According to GGA-PBEsol, ZrNbN2 (space group P3m1) has a density of states within about 0.4 eV of the Fermi level of 0.377 states/eV per atom.
At the GGA-PBEsol level, Ba2ZrTaO6 (space group Fm-3m) shows a density of states within about 0.4 eV of the Fermi level of 0.189 states/eV per atom, an energy of mixing from BaZrO3 and BaTaO3 in the Pm-3m structure of -10.38 meV/atom, a shear modulus (Hill average) of 93.21 GPa, a Young's modulus (Hill average) of 237.9 GPa, a highest zone-centre vibration of the computed cell of 758.9 cm⁻¹ and a Poisson's ratio (Hill average) of 0.276.
At the GGA-PBEsol level, a neutral B-on-As antisite defect (B_As) (site 2 of 2) in B5N3As2 (space group R3m, #160) (periodic cell with 40 atoms) shows a density of states within about 0.4 eV of the Fermi level of 0.057 states/eV per atom.
According to GGA-PBE, Li6PtPb2 (space group P-62m) (remark: doubtful) has a density of states within about 0.4 eV of the Fermi level of 0.256 states/eV per atom.
According to GGA-PBE, a neutral H interstitial in KTiO3 (space group Pmm2) (30-atom cell) has a density of states within about 0.4 eV of the Fermi level of 0.398 states/eV per atom.
At the GGA-PBEsol level, a neutral Pt vacancy in Pt2Si3 (space group P63/mmc) (30-atom cell) shows a density of states within about 0.4 eV of the Fermi level of 0.258 states/eV per atom.
According to GGA-PBEsol, BaSrMoO4 (space group I4mm, #107) has a density of states within about 0.4 eV of the Fermi level of 0.364 states/eV per atom.
At the GGA-PBE level, a neutral missing Sn atom (v_Sn) (4-fold site) in Sn2Si4C3Ge3 (space group P3m1, #156) (periodic cell with 36 atoms) shows a density of states within about 0.4 eV of the Fermi level of 0.238 states/eV per atom.
At the GGA-PBE level, SnP (tin monophosphide) (space group P-3m1, #164) shows a density of states within about 0.4 eV of the Fermi level of 0.217 states/eV per atom.
According to GGA-PBEsol, substitutional W on the Nb site (W_Nb) (site 2 of 2) in KBa2Nb3O9 (space group P-3m1, #164) (with 11.1% tungsten) has a density of states within about 0.4 eV of the Fermi level of 0.213 states/eV per atom.
At the r²SCAN level, Ti3VSi4 (space group Pmmm, #47) shows a density of states within about 0.4 eV of the Fermi level of 0.588 states/eV per atom.
At the rSCAN level, PbSi2 (space group P-6m2, #187) shows a density of states within about 0.4 eV of the Fermi level of 0.161 states/eV per atom.
At the GGA-PBE level, Nb3C2I (space group P-3m1, #164) shows a density of states within about 0.4 eV of the Fermi level of 0.470 states/eV per atom.
According to GGA-PBEsol, substitutional C on the N site (C_N) (site 3 of 5) in ordered Ta0.2Nb0.8N (space group Amm2, #38) (with 10% carbon) has a density of states within about 0.4 eV of the Fermi level of 0.264 states/eV per atom.
At the GGA-PBE level, SrNbRu2Si2 (space group P4mm, #99) shows a density of states within about 0.4 eV of the Fermi level of 0.776 states/eV per atom.
At the vdW-DF-C09 level, a neutral Ti vacancy in Hf4TiC5 (space group R-3m) (40-atom cell) shows a density of states within about 0.4 eV of the Fermi level of 0.252 states/eV per atom.
At the GGA-PBEsol level, HfTa2C3 (space group P2/m, #10) shows a density of states within about 0.4 eV of the Fermi level of 0.279 states/eV per atom.
According to TPSS, Y4In3Cu (space group Im-3m) has a density of states within about 0.4 eV of the Fermi level of 0.728 states/eV per atom.
At the GGA-PBEsol level, substitutional Sb on the Ti site (Sb_Ti) in TaTiCN (space group P4/mmm, #123) (1-in-8 replacement) shows a density of states within about 0.4 eV of the Fermi level of 0.322 states/eV per atom.
At the GGA-PBE level, WGeSi (space group I4mm, #107) shows a density of states within about 0.4 eV of the Fermi level of 0.201 states/eV per atom.
According to PBE+D3(BJ), a neutral Mo-on-Nb antisite defect (Mo_Nb) in NbMoS4 (space group P-6m2, #187) (periodic cell with 24 atoms) (remark: doubtful) has a density of states within about 0.4 eV of the Fermi level of 0.303 states/eV per atom.
According to r²SCAN, a neutral Sb interstitial (Sb_i) in ordered InP0.5Sb0.5 (space group R3m, #160) (periodic cell with 28 atoms) has a density of states within about 0.4 eV of the Fermi level of 0.114 states/eV per atom.
According to GGA-PBEsol, a neutral missing Zr atom (v_Zr) in Hf2ZrMoPb2 (space group C2/m, #12) (periodic cell with 36 atoms) has a density of states within about 0.4 eV of the Fermi level of 0.635 states/eV per atom.
At the AM05+U level, Ta3Mo3N4 (space group P4mm, #99) shows a density of states within about 0.4 eV of the Fermi level of 0.312 states/eV per atom.
At the GGA-PBE level, substitutional Ag on the Cu site (Ag_Cu) (site 3 of 3) in η2-AlCu (space group C2/m, #12) (1-in-15 replacement) shows a density of states within about 0.4 eV of the Fermi level of 0.195 states/eV per atom.
According to r²SCAN, substitutional Ga on the Au site (Ga_Au) in Zr2Au (space group I4/mmm, #139) (1-in-9 replacement) has a density of states within about 0.4 eV of the Fermi level of 0.642 states/eV per atom.
According to r²SCAN, VNbCN (space group P3m1, #156) (at a (0001) biaxial strain of -1.5%) has a density of states within about 0.4 eV of the Fermi level of 0.454 states/eV per atom.
According to r²SCAN, a neutral H interstitial in ZrNb3C2N2 (space group P3m1) (32-atom cell) has a density of states within about 0.4 eV of the Fermi level of 0.337 states/eV per atom.
At the r²SCAN level, a neutral missing Al atom (v_Al) in AlBSb2 (space group R3m, #160) (periodic cell with 28 atoms) shows a density of states within about 0.4 eV of the Fermi level of 0.184 states/eV per atom.
At the DFT-LDA level, a neutral C-on-Si antisite defect (C_Si) in MoSiC2 (space group P6_3mc, #186) (periodic cell with 32 atoms) shows a density of states within about 0.4 eV of the Fermi level of 0.526 states/eV per atom.
At the r²SCAN level, a neutral Zr-on-Ti antisite defect (Zr_Ti) (site 1 of 2) in ordered Zr0.2Ti0.8N (space group C2/m, #12) (periodic cell with 30 atoms) shows a density of states within about 0.4 eV of the Fermi level of 0.399 states/eV per atom.
According to DFT-LDA, TiMoTe4 (space group Pmn21) has a density of states within about 0.4 eV of the Fermi level of 0.685 states/eV per atom.